Formula & Symmetry & Case & Method & Classical energy barrier to non-radiative electron capture by the defect in charge state +1 [eV] & Emission peak energy for radiative electron capture in charge state +1 [eV] \\
\hline
α-quartz germanium dioxide & P3121 & Ru(Ge) center & HSE & 0.88 & 1.87 \\